At the r2SCAN+rVV10 level, Cs3AlTe3 (P21/c, No. 14) shows a mean Cs on-site force constant of 24 N/m, a mean Al on-site force constant of 128 N/m and a mean Te on-site force constant of 70 N/m.

At the r2SCAN level, CaAgInF6 (P42nm, No. 102) shows a mean Ag on-site force constant of 62 N/m, a mean Ca on-site force constant of 149 N/m, a mean In on-site force constant of 343 N/m and a mean F on-site force constant of 97 N/m.

At the r2SCAN+rVV10 level, Sn3O4 (P21/c) shows a mean Sn on-site force constant of 271 N/m and a mean O on-site force constant of 208 N/m.

According to r2SCAN, Lu3(SeO3)4F (P63, No. 173) has a mean Lu on-site force constant of 232 N/m, a mean Se on-site force constant of 567 N/m, a mean O on-site force constant of 236 N/m and a mean F on-site force constant of 110 N/m.